[r²SCAN+rVV10] TlCuFe2Te4 in #42: density = 5.66 g/cm³, energy above competing phases = 118 meV/atom, cohesive energy = 3.34 eV/atom
[DFT (r2SCAN)] TlAg2(CN)3 in #8: density = 4.57 g/cm³, cohesive energy = 4.61 eV/atom
[DFT (PBE)] AgGaSe2 in Pna21: density = 5.40 g/cm³, cohesive energy = 3.05 eV/atom [measured: AgGaSe2 (I-42d): cohesive energy = 3.651 eV per atom (mass spectrometry); AgGaSe2 (chalcopyrite, I-42d): density = 5.7 g/cm³ (298 K)]
[r²SCAN+rVV10] calcite-type GaBO3 in #167: density = 5.02 g/cm³, energy above competing phases = -39 meV/atom, cohesive energy = 5.98 eV/atom
[DFT (PBE)] Y5Sn3 in #193: density = 5.79 g/cm³, energy above competing phases = -97 meV/atom, cohesive energy = 4.58 eV/atom, states at Fermi level = 0.59 per eV per atom
[DFT (r2SCAN)] Ag3VO4 in #122: density = 6.48 g/cm³, energy above competing phases = 76 meV/atom, cohesive energy = 4.27 eV/atom
[r²SCAN+rVV10] Ag2SrSiS4 in #121: density = 4.43 g/cm³, energy above competing phases = -12 meV/atom, cohesive energy = 4.20 eV/atom [measured: density = 4.379 g/cm³ (tetragonal, X-ray density)]
[r²SCAN+U] Fe3O3(OH)2 in #11: density = 4.32 g/cm³, energy above competing phases = 52 meV/atom